Calculated properties

We ran PBEsol on the (100) surface of RuB2 (Pmmn) (4.3 Å film) and found that its D(E) averaged from about 0.2 eV below to about 0.2 eV above EF is 0.454 states/eV per atom.
We ran PBEsol on a neutral Zn vacancy defect (Vac_Zn) (site 1 of 2) in magnesium cadmium zinc telluride MgCd2Zn2Te5 (Cm, monoclinic) (supercell of 30 atoms) and found that its mean outward relaxation of the nearest neighbours around the defect is -0.104 Å and its displacement d_max of the most displaced host atom is 0.289 Å.
When Bi substituting for Sr in Sr2TiTaO6 (P4/mmm) (25% Bi) is calculated with PBEsol, the D(E) averaged from about 0.4 eV below to about 0.4 eV above EF is 0.344 states/eV per atom.
When In6AlGaP2Sb6 (Imm2, orthorhombic) is calculated with PET-MAD-S 1.6+D3(BJ) (machine-learned potential), the vL (polycrystal) is 3.885 km/s, the transverse wave speed cT in a polycrystalline solid is 2.069 km/s and the Debye temperature (elastic) is 220.2 K.
We ran LAK on GeSiO4 (Cmmm) (remark: doubtful: it includes the strain energy of another functional's geometry) and found that its enthalpy of formation is -2.35 eV/atom.
We ran RPBE on HfZrSiGeO8 (I-4m2, tetragonal) and found that its hole effective mass (harmonic mean over directions) is 3.008 m0 and its mixing energy relative to HfZrSi2O8 and HfZrGe2O8 in the I-4m2 structure is 8.276 meV atom⁻¹.
When Ta3Al5 (P4/mmm) is calculated with r2SCAN, the a-axis length is 3.956 Å and the unit cell dimension c is 8.246 Å.
We ran r²SCAN+rVV10 on a neutral Ge interstitial (Ge_i) in hexagonal Ge2Bi2Te5 (supercell of 36 atoms) (remark: doubtful) and found that its total spin moment ms of the cell is 0.443 Bohr magnetons and its highest spin moment of any atom is 0.044 Bohr magnetons.
When the (11-20) face of Mg2Hg2S3Se (R3m, rhombohedral) (6.3 Å thin film) is calculated with r2SCAN, the CBM depth below vacuum is 3.99 eV.
When the barium strontium titanium oxide BaSrTi2O6 (Pm, monoclinic) is calculated with PBEsol, the a-axis length is 3.928 Å, the b is 7.851 Å and the unit cell dimension c is 3.978 Å.
We ran PW91 on the ruthenium molybdenum iridium silicide RuMoIr2Si8 (P2/m, monoclinic) (remark: doubtful: it includes the strain energy of another functional's geometry) and found that its mixing energy relative to RuMo3Si8 and RuIr3Si8 in the Cmmm structure is 80.88 meV atom⁻¹.
When the (11-20) face of intermetallic CoPdNi (P3m1, trigonal) (7.8 Å thin film) is calculated with r2SCAN, the D(E) averaged from about 0.2 eV below to about 0.2 eV above EF is 0.807 states/eV per atom, the electron spin polarization in an energy window around EF is -66.93 % and the highest spin moment of any atom is 2.168 Bohr magnetons.
We ran PBE on NbAsO5 (P4/nmm, tetragonal) (remark: doubtful) and found that its hole effective mass (harmonic mean over directions) is 2.071 m0.
We ran PBEsol on Hf3ZrN4 (C2/m) and found that its enthalpy of formation is -1.96 eV/atom.
We ran PBEsol on the (001) face of intermetallic Ni3Sn4 (C2/m, monoclinic) (5.0 Å thin film) and found that its nearest-neighbor distance averaged over all atoms is 2.526 Å, its slab thickness between the outermost nuclei is 2.975 Å and its shortest interatomic contact is 2.505 Å.
We ran WC on CaHgF2I2 (R-3m) and found that its V/N is 24.7 Å³/atom.
We ran r2SCAN on MgGeN2 (P3m1, trigonal) and found that its enthalpy of formation is -0.50 eV/atom.
We ran PBEsol on the (11-20) face of Cu2AsBr (P3m1, trigonal) (7.1 Å thin film) and found that its CBM depth below vacuum is 4.23 eV.
When a nanosheet of CdI2-type MgI2 (2-layer) is calculated with rev-vdW-DF2, the ionisation energy is 6.49 eV.
When the (100) face of intermetallic Cr3Fe2 (C2/m, monoclinic) (5.7 Å thin film) is calculated with LDA, the nearest-neighbor distance averaged over all atoms is 2.237 Å, the slab thickness between the outermost nuclei is 4.213 Å and the shortest interatomic contact is 2.199 Å.
When HfZrGe2Si2N8 (Pm, monoclinic) is calculated with PBE (remark: doubtful: the cell and its end members may not have kept one structure), the mixing energy relative to HfGe3Si2N8 and HfZr3Si2N8 in the Pm structure is 11.12 meV atom⁻¹.
When a neutral Nb-on-Ti antisite (site 2 of 2) in Ti2TaNbC4 (R3m) (32-atom cell) is calculated with r2SCAN, the mean outward relaxation of the nearest neighbours around the defect is 0.019 Å and the displacement d_max of the most displaced host atom is 0.020 Å.
When the hafnium tantalum niobium carbide HfTaNb2C4 (P4/mmm, tetragonal) is calculated with PBEsol (remark: doubtful), the D(E) averaged from about 0.4 eV below to about 0.4 eV above EF is 0.327 states/eV per atom.
When fcc Au is calculated with WC, the D(E) averaged from about 0.2 eV below to about 0.2 eV above EF is 0.288 states/eV per atom and the Fermi-surface average of vF is 13.22 10⁵ m/s.